[GGA-PBE] orthorhombic AlSb (aluminum antimonide) in No. 63, (110) facet, 16.7 Å thick film: DOS near EF (about ±0.2 eV) = 0.403 states/eV per atom
[GGA-PBEsol] rhombohedral Na₃LiBrCl₃ in No. 160 (remark: doubtful: it includes the strain energy of another functional's geometry): E_mix (ref. Na₃LiBr₄ and Na₃LiCl₄, both P-43m) = 2.028 meV per atom
[GGA-PBEsol] monoclinic Si₄SnGe₃ in No. 11: crystal density = 4.124 g/cm^3, average nearest-neighbor distance ⟨dNN⟩ = 2.395 angstrom, lattice parameter along the a axis = 6.925 angstrom, b = 4.000 angstrom, unit-cell edge length c = 13.26 angstrom, lattice angle β of the conventional cell = 100.1 deg
[GGA-PBEsol] hexagonal WPb₂ intermetallic in No. 180, (11-20) facet, 10.2 Å thick film: DOS near EF (about ±0.2 eV) = 0.749 states/eV per atom
[GGA-PBEsol] rhombohedral PbCdS₂ (lead cadmium sulfide) in No. 166, (10-10) facet, 3.5 Å thick film: IP = 4.38 eV
[GGA-PBE] cubic SrH₂ (strontium hydride) in No. 225: lattice parameter along the a axis = 5.870 angstrom, crystal density = 2.943 g/cm^3, average nearest-neighbor distance ⟨dNN⟩ = 2.542 angstrom, shortest interatomic distance = 2.542 angstrom; vs experimental value: SrH2 (distorted PbCl2 type, Pnma): density 3.27 g/cm³
[r²SCAN] tetragonal KNa₂AsO₄ in No. 121, (100) facet, 5.7 Å thick film: electron affinity = 2.19 eV
[PBE+D3(BJ)] tetragonal In₂NAs in No. 115, Ge_As defect, site fraction 1/8: DOS near EF (about ±0.4 eV) = 0.242 states/eV per atom